Computed values

When In2Ga3As3Bi2 (space group R3m) is calculated with r2SCAN (remark: without LO-TO splitting), the highest Γ-point phonon frequency is 241 cm^-1.